First-principles data

pair of scandium atoms replacing aluminum at the 180-degree domain wall on (101̄0) in wurtzite AlN, zigzag IDB* with a defect of charge 0 per 93 Å² of wall, located at (0.333, 0.667, 0) and (0.333, -0.333, 0) in non-polar parent coordinates by r2SCAN on r2SCAN+rVV10 geometries (remark: not checked against measurements) -> domain-wall binding energy of the defect (positive = bound) 0.088 eV, absolute domain-to-domain energy difference of the defect 0.000 eV
Ba_Hf at the 180° domain wall on (010) in polar orthorhombic Hf₀.₅Zr₀.₅O₂ (space group Pca2_1), opposite sign of tetragonal distortion in the two domains, no polar-layer offset, local Pbca structure, cations layered along [001], defect of charge -2 at fractional coordinates (0, 0, 0) of the paraelectric parent, wall area 53 Å² per defect by r2SCAN+rVV10 (remark: not checked against measurements; uncorrected for its images' field, which can attract the wall) -> domain-wall binding energy of the defect (positive = bound) 0.167 eV, absolute domain-to-domain energy difference of the defect 0.000 eV
Al_Hf at the 180° domain wall on (100) in polar orthorhombic HfO₂ (space group Pca2_1), tetragonal order retained and polar layers in registry across the DW, defect charge -1, site (0.5, 0, 0.5) of the nonpolar reference cell, 1 defect/51 Å² of DW by HSE06 on r2SCAN+rVV10 geometries (remark: not checked against measurements; the wall slides freely from some places; the fixed cell favours places midway through a step; the wall is held partway through a step, so it depends on the defects' spacing; uncorrected for its images' field, which can attract the wall) -> domain-wall binding energy of the defect (positive = bound) 0.451 eV
substitutional O on the N site at the 180° domain wall lying in the (213̄0) plane of wurtzite AlN, IDB* domain wall, kink-to-kink distance 2½ cells, step carried by the kinks already present, charge state q = +1, planar defect density of 1 per 82 Å² of wall by r2SCAN on r2SCAN+rVV10 geometries (remark: not checked against measurements; uncorrected for its images' field, which can attract the wall) -> domain-wall binding energy of the defect (positive = bound) 0.140 eV, absolute domain-to-domain energy difference of the defect 0.000 eV
V-for-Nb substitution at a (112̄0)-plane 180° domain wall in the R3c phase of LiNbO₃, for the Y wall, with a charge-0 defect at (0.5, 0.5, 0.5) in rhombohedral coordinates of the non-polar parent and a wall defect density of 1 per 82 Å² by r2SCAN on r2SCAN+rVV10 geometries (remark: not checked against measurements) -> domain-wall binding energy of the defect (positive = bound) 0.006 eV, absolute domain-to-domain energy difference of the defect 0.000 eV
substitutional H on the N site at the 180° domain wall lying in the (112̄0) plane of wurtzite AlN, wall: armchair IDB, defect charge: +2, wall area per defect: 107 Å² by LDA on r2SCAN+rVV10 geometries (remark: not checked against measurements; uncorrected for its images' field, which can attract the wall) -> domain-wall binding energy of the defect (positive = bound) 0.391 eV, absolute domain-to-domain energy difference of the defect 0.000 eV
substitutional Ce on the Al site at the 180° domain wall lying in the (101̄0) plane of wurtzite AlN, inversion domain boundary of zigzag IDB* type, charge state +1, wall area per defect 93 Å² by r2SCAN on r2SCAN+rVV10 geometries (remark: not checked against measurements; uncorrected for its images' field, which can attract the wall) -> domain-wall binding energy of the defect (positive = bound) 0.063 eV, absolute domain-to-domain energy difference of the defect 0.000 eV
vacancy of Li at the 180° domain wall on (11-20) in R3c LiTaO3, for the Y wall, with a charge--1 defect at (0.25, 0.25, 0.25) in rhombohedral coordinates of the non-polar parent and a wall defect density of 1 per 81 Å² by PBEsol on r2SCAN+rVV10 geometries (remark: not checked against measurements; uncorrected for its images' field, which can attract the wall) -> domain-wall binding energy of the defect (positive = bound) 0.058 eV, absolute domain-to-domain energy difference of the defect 0.002 eV
yttrium on the hafnium sublattice at the 90-degree head-to-tail (011) domain wall in Pca21-phase HfO₂, twin law (a,b,c) → (a,c,b), defect of charge -1 at (0.5, 0.5, 0) in the nonpolar parent-phase cell, 1 defect/74 Å² of wall by LDA on r2SCAN+rVV10 geometries (remark: not checked against measurements; the periodic cell distorts the wall's potential step; the wall slides freely from some places; uncorrected for its images' field, which can attract the wall) -> domain-wall binding energy of the defect (positive = bound) 0.105 eV
Al_Hf at the 180° domain wall on (010) in polar orthorhombic Hf₀.₅Zr₀.₅O₂ (space group Pca2_1), with the tetragonal pattern kept and the polar layers in register, cations ordered in planes that alternate along c, at -2% biaxial strain across the polar axis, charge -1, defect at (0, 0, 0) of the non-polar parent's cell, one defect per 53 Å² of wall by LDA on r2SCAN+rVV10 geometries (remark: not checked against measurements; the periodic cell distorts the wall's potential step; a lower state, in which the wall leaves or distant rows reverse, isn't counted; uncorrected for its images' field, which can attract the wall) -> domain-wall binding energy of the defect (positive = bound) 0.302 eV
O vacancy at the 180° domain boundary on the (010) plane in polar Pca2₁ Hf₀.₅Zr₀.₅O₂, with the tetragonal pattern reversed and the polar layers in register, which is locally Pbca, cations ordered in planes that alternate along c, charge +2, defect at (0.25, 0.75, 0.25) of the non-polar parent's cell, 3-fold O site, one defect per 53 Å² of wall by r2SCAN+rVV10 (remark: not checked against measurements; uncorrected for its images' field, which can attract the wall) -> domain-wall binding energy of the defect (positive = bound) -0.002 eV, absolute domain-to-domain energy difference of the defect 0.001 eV
Zn-for-Li substitution at a (112̄0)-plane 180° domain wall in the R3c phase of LiNbO₃, for the Y wall, with a charge-+1 defect at (0.25, 0.25, 0.25) in rhombohedral coordinates of the non-polar parent and a wall defect density of 1 per 82 Å² by r2SCAN on r2SCAN+rVV10 geometries (remark: not checked against measurements; uncorrected for its images' field, which can attract the wall) -> domain-wall binding energy of the defect (positive = bound) 0.008 eV, absolute domain-to-domain energy difference of the defect 0.001 eV
N_O at the 180° domain wall on (010) in polar orthorhombic HfO₂ (space group Pca2_1), with the tetragonal pattern reversed and the polar layers in register, which is locally Pbca, at +1% biaxial strain across the polar axis, charge -1, defect at (0.25, 0.75, 0.25) of the non-polar parent's cell, 3-fold O site, one defect per 53 Å² of wall by HSE06 on r2SCAN+rVV10 geometries (remark: not checked against measurements; uncorrected for its images' field, which can attract the wall) -> domain-wall binding energy of the defect (positive = bound) 0.076 eV, absolute domain-to-domain energy difference of the defect 0.001 eV
Si_Al–C_N complex at the 180° domain wall lying in the (112̄0) plane of wurtzite AlN, armchair IDB, pair at (0.333, 0.667, 0) and (-0.333, 0.333, 0) of nonpolar parent cell, total charge 0, DW area 107 Å²/pair by PBEsol on r2SCAN+rVV10 geometries (remark: not checked against measurements) -> domain-wall binding energy of the defect (positive = bound) 0.034 eV, absolute domain-to-domain energy difference of the defect 0.000 eV
Sr in place of Zr at the 180° domain wall on (010) in polar orthorhombic (Pca21) ZrO2, with the tetragonal pattern reversed and the polar layers in register, which is locally Pbca, charge -2, defect at (0, 0, 0) of the non-polar parent's cell, one defect per 54 Å² of wall by LDA on r2SCAN+rVV10 geometries (remark: not checked against measurements; uncorrected for its images' field, which can attract the wall) -> domain-wall binding energy of the defect (positive = bound) 0.093 eV, absolute domain-to-domain energy difference of the defect 0.000 eV
Mg in place of Al paired with Hf in place of Al at the 180° domain wall on (21-30) in wurtzite AlN, an IDB* with a kink every 2½ cells, whose step moves those kinks, charge 0, defect at (0.333, 0.667, 0) and (-0.667, -0.333, 0) of the non-polar parent's cell, one defect per 82 Å² of wall by LDA on r2SCAN+rVV10 geometries (remark: not checked against measurements) -> domain-wall binding energy of the defect (positive = bound) 0.065 eV, absolute domain-to-domain energy difference of the defect 0.000 eV
Sc_Zr at the 180° domain wall on (010) in polar orthorhombic ZrO₂ (space group Pca2_1), tetragonal order retained and polar layers in registry across the DW, defect charge -1, site (0, 0, 0) of the nonpolar reference cell, 1 defect/54 Å² of DW by LDA on r2SCAN+rVV10 geometries (remark: not checked against measurements; the wall slides freely from some places; uncorrected for its images' field, which can attract the wall) -> domain-wall binding energy of the defect (positive = bound) 0.005 eV
O vacancy at the 180° domain boundary on the (010) plane in polar Pca2₁ HfO₂, tetragonal order retained and polar layers in registry across the DW, defect charge +2, site (0.25, 0.25, 0.25) of the nonpolar reference cell, O site coordination 4, 1 defect/53 Å² of DW by PBEsol on r2SCAN+rVV10 geometries (remark: not checked against measurements; the wall slides freely from some places; uncorrected for its images' field, which can attract the wall) -> domain-wall binding energy of the defect (positive = bound) 0.758 eV
substitutional Cd on the Al site at the 180° domain wall lying in the (101̄0) plane of wurtzite AlN, inversion domain boundary of zigzag IDB* type, charge state -1, wall area per defect 93 Å² by HSE06 on r2SCAN+rVV10 geometries (remark: not checked against measurements; uncorrected for its images' field, which can attract the wall) -> domain-wall binding energy of the defect (positive = bound) 0.046 eV, absolute domain-to-domain energy difference of the defect 0.000 eV
substitutional C on the N site at the 180° domain wall lying in the (112̄0) plane of wurtzite AlN, wall: armchair IDB, defect charge: -1, wall area per defect: 107 Å² by LDA on r2SCAN+rVV10 geometries (remark: not checked against measurements; uncorrected for its images' field, which can attract the wall) -> domain-wall binding energy of the defect (positive = bound) -0.008 eV, absolute domain-to-domain energy difference of the defect 0.000 eV
substitutional Lu on the Al site at the 180° domain wall lying in the (101̄0) plane of wurtzite AlN, inversion domain boundary of zigzag IDB* type, charge state 0, wall area per defect 93 Å² by PBEsol on r2SCAN+rVV10 geometries (remark: not checked against measurements) -> domain-wall binding energy of the defect (positive = bound) 0.039 eV, absolute domain-to-domain energy difference of the defect 0.000 eV
a proton bound to O at the 180° domain wall on (100) in polar orthorhombic (Pca21) HfO2, with the tetragonal pattern kept and the polar layers in register, charge +1, defect at (0.25, 0.75, 0.25) of the non-polar parent's cell, 3-fold O site, one defect per 51 Å² of wall by HSE06 on r2SCAN+rVV10 geometries (remark: not checked against measurements; the fixed cell favours places midway through a step; uncorrected for its images' field, which can attract the wall) -> domain-wall binding energy of the defect (positive = bound) 0.005 eV
Sc in place of Al paired with O in place of N at the 180° domain wall on (21-30) in wurtzite AlN, an IDB* with a kink every 2½ cells, whose step moves those kinks, charge +1, defect at (0.333, 0.667, 0) and (0.333, 0.667, 0.5) of the non-polar parent's cell, one defect per 82 Å² of wall by LDA on r2SCAN+rVV10 geometries (remark: not checked against measurements; uncorrected for its images' field, which can attract the wall) -> domain-wall binding energy of the defect (positive = bound) 0.153 eV, absolute domain-to-domain energy difference of the defect 0.271 eV
substitutional As on the N site at the 180° domain wall lying in the (213̄0) plane of wurtzite GaN, IDB* domain wall, kink-to-kink distance 2½ cells, step carried by the kinks already present, charge state q = 0, planar defect density of 1 per 87 Å² of wall by LDA on r2SCAN+rVV10 geometries (remark: not checked against measurements) -> domain-wall binding energy of the defect (positive = bound) 0.039 eV, absolute domain-to-domain energy difference of the defect 0.000 eV